Computed values

Au2Ag5 [No. 12] by DFT-PBEsol => electronic density of states near the Fermi level (within about 0.2 eV) 0.258 states/eV per atom, Hill shear modulus 32.90 GPa, isotropic Young's modulus in the Voigt–Reuss–Hill (VRH) scheme 91.24 GPa, ν (Hill average) 0.387, polycrystalline longitudinal elastic wave velocity v_l 3.668 km/s, isotropic aggregate V_S 1.576 km/s
L12 MnNi3, uniaxial [110] strain of +2%, laterally clamped by MEAM (force field) => lowest q = 0 optical phonon frequency ν_opt (minus sign if imaginary) 199.5 cm^-1
Sc3Ru2Ir [No. 123] by DFT-r2SCAN => ΔE_f -0.79 eV atom⁻¹
MgAlGaO4 [No. 74] by DFT-HSE06 => calculated direct band gap 5.309 eV
La2Cu [No. 164] by PET-OMat-S (machine-learned potential) (remark: without LO-TO splitting) => highest optical phonon frequency at Γ 131 cm^-1
V2TaWGe8 [No. 2] by DFT-PBEsol => volume 14.8 Å³/atom
Al3AsSb2 [No. 115] by optB88-vdW => harmonic mean of the directional hole effective masses 0.189 m0
PbGeO4 [No. 14] by MACE-MPA-0 (machine-learned potential) => Hill shear modulus 70.34 GPa, isotropic Young's modulus in the Voigt–Reuss–Hill (VRH) scheme 184.9 GPa, ω_max(Γ) of the simulation cell 646.2 cm^-1, ν (Hill average) 0.314, polycrystalline longitudinal elastic wave velocity v_l 5.503 km/s, isotropic aggregate V_S 2.863 km/s